Relaxed structures from a DFT study of Ru (Fm-3m); in biaxial tension in (110)

They can include metastable forms, forms that only their symmetry keeps from distorting, and reference structures, such as a clean host or a free molecule. Many lattices were held, and may come from another functional.

The crystal (Ru), relaxed in r2SCAN with its biaxial tensile strain held at 0.8% and its other strains free:
{"group": "Immm", "cell": {"a": 2.664, "b": 2.698, "c": 3.815}, "sites": [["Ru", "2a", 0, 0, 0]]}

The crystal (Ru), relaxed in r2SCAN with its biaxial tensile strain held at 2% and its other strains free:
{"group": "Immm", "cell": {"a": 2.648, "b": 2.73, "c": 3.86}, "sites": [["Ru", "2a", 0, 0, 0]]}

The crystal (Ru), relaxed in r2SCAN with its biaxial tensile strain held at 4% and its other strains free:
{"group": "Immm", "cell": {"a": 2.623, "b": 2.783, "c": 3.936}, "sites": [["Ru", "2a", 0, 0, 0]]}

The crystal (Ru), relaxed in r2SCAN with its biaxial tensile strain held at 6% and its other strains free:
{"group": "Immm", "cell": {"a": 2.6, "b": 2.837, "c": 4.012}, "sites": [["Ru", "2a", 0, 0, 0]]}

The crystal (Ru), relaxed in r2SCAN with its biaxial tensile strain held at 8% and its other strains free:
{"group": "Immm", "cell": {"a": 2.577, "b": 2.89, "c": 4.088}, "sites": [["Ru", "2a", 0, 0, 0]]}

The crystal (Ru), relaxed in r2SCAN with its biaxial tensile strain held at 10% and its other strains free:
{"group": "Immm", "cell": {"a": 2.554, "b": 2.944, "c": 4.163}, "sites": [["Ru", "2a", 0, 0, 0]]}

The crystal (Ru), relaxed in r2SCAN with its biaxial tensile strain held at 12% and its other strains free:
{"group": "Immm", "cell": {"a": 2.528, "b": 2.997, "c": 4.239}, "sites": [["Ru", "2a", 0, 0, 0]]}

The crystal (Ru), relaxed in r2SCAN with its biaxial tensile strain held at 16% and its other strains free:
{"group": "Immm", "cell": {"a": 2.458, "b": 3.104, "c": 4.39}, "sites": [["Ru", "2a", 0, 0, 0]]}

The crystal (Ru), relaxed in r2SCAN with its biaxial tensile strain held at 15% and its other strains free:
{"group": "Immm", "cell": {"a": 2.484, "b": 3.078, "c": 4.352}, "sites": [["Ru", "2a", 0, 0, 0]]}

The crystal (Ru), relaxed in r2SCAN with its biaxial tensile strain held at 14% and its other strains free:
{"group": "Immm", "cell": {"a": 2.502, "b": 3.051, "c": 4.315}, "sites": [["Ru", "2a", 0, 0, 0]]}

The crystal (Ru), relaxed in PBEsol with its biaxial tensile strain held at 0.8% and its other strains free:
{"group": "Immm", "cell": {"a": 2.653, "b": 2.686, "c": 3.799}, "sites": [["Ru", "2a", 0, 0, 0]]}

The crystal (Ru), relaxed in PBEsol with its biaxial tensile strain held at 2% and its other strains free:
{"group": "Immm", "cell": {"a": 2.637, "b": 2.718, "c": 3.844}, "sites": [["Ru", "2a", 0, 0, 0]]}

The crystal (Ru), relaxed in PBEsol with its biaxial tensile strain held at 4% and its other strains free:
{"group": "Immm", "cell": {"a": 2.612, "b": 2.772, "c": 3.92}, "sites": [["Ru", "2a", 0, 0, 0]]}

The crystal (Ru), relaxed in PBEsol with its biaxial tensile strain held at 6% and its other strains free:
{"group": "Immm", "cell": {"a": 2.59, "b": 2.825, "c": 3.995}, "sites": [["Ru", "2a", 0, 0, 0]]}

The crystal (Ru), relaxed in PBEsol with its biaxial tensile strain held at 8% and its other strains free:
{"group": "Immm", "cell": {"a": 2.568, "b": 2.878, "c": 4.071}, "sites": [["Ru", "2a", 0, 0, 0]]}

The crystal (Ru), relaxed in PBEsol with its biaxial tensile strain held at 10% and its other strains free:
{"group": "Immm", "cell": {"a": 2.546, "b": 2.932, "c": 4.146}, "sites": [["Ru", "2a", 0, 0, 0]]}

The crystal (Ru), relaxed in PBEsol with its biaxial tensile strain held at 12% and its other strains free:
{"group": "Immm", "cell": {"a": 2.522, "b": 2.985, "c": 4.221}, "sites": [["Ru", "2a", 0, 0, 0]]}

The crystal (Ru), relaxed in PBEsol with its biaxial tensile strain held at 16% and its other strains free:
{"group": "Immm", "cell": {"a": 2.464, "b": 3.092, "c": 4.372}, "sites": [["Ru", "2a", 0, 0, 0]]}

The crystal (Ru), relaxed in PBEsol with its biaxial tensile strain held at 14% and its other strains free:
{"group": "Immm", "cell": {"a": 2.498, "b": 3.038, "c": 4.297}, "sites": [["Ru", "2a", 0, 0, 0]]}

The crystal (Ru), relaxed in RPBE with its biaxial tensile strain held at 0.8% and its other strains free:
{"group": "Immm", "cell": {"a": 2.696, "b": 2.729, "c": 3.86}, "sites": [["Ru", "2a", 0, 0, 0]]}

The crystal (Ru), relaxed in RPBE with its biaxial tensile strain held at 2% and its other strains free:
{"group": "Immm", "cell": {"a": 2.68, "b": 2.762, "c": 3.906}, "sites": [["Ru", "2a", 0, 0, 0]]}

The crystal (Ru), relaxed in RPBE with its biaxial tensile strain held at 4% and its other strains free:
{"group": "Immm", "cell": {"a": 2.656, "b": 2.816, "c": 3.982}, "sites": [["Ru", "2a", 0, 0, 0]]}

The crystal (Ru), relaxed in RPBE with its biaxial tensile strain held at 6% and its other strains free:
{"group": "Immm", "cell": {"a": 2.634, "b": 2.87, "c": 4.059}, "sites": [["Ru", "2a", 0, 0, 0]]}

The crystal (Ru), relaxed in RPBE with its biaxial tensile strain held at 8% and its other strains free:
{"group": "Immm", "cell": {"a": 2.612, "b": 2.924, "c": 4.135}, "sites": [["Ru", "2a", 0, 0, 0]]}

The crystal (Ru), relaxed in RPBE with its biaxial tensile strain held at 10% and its other strains free:
{"group": "Immm", "cell": {"a": 2.59, "b": 2.978, "c": 4.212}, "sites": [["Ru", "2a", 0, 0, 0]]}

The crystal (Ru), relaxed in RPBE with its biaxial tensile strain held at 12% and its other strains free:
{"group": "Immm", "cell": {"a": 2.566, "b": 3.032, "c": 4.288}, "sites": [["Ru", "2a", 0, 0, 0]]}

The crystal (Ru), relaxed in RPBE with its biaxial tensile strain held at 16% and its other strains free:
{"group": "Immm", "cell": {"a": 2.506, "b": 3.141, "c": 4.442}, "sites": [["Ru", "2a", 0, 0, 0]]}

The crystal (Ru), relaxed in RPBE with its biaxial tensile strain held at 14% and its other strains free:
{"group": "Immm", "cell": {"a": 2.541, "b": 3.087, "c": 4.365}, "sites": [["Ru", "2a", 0, 0, 0]]}
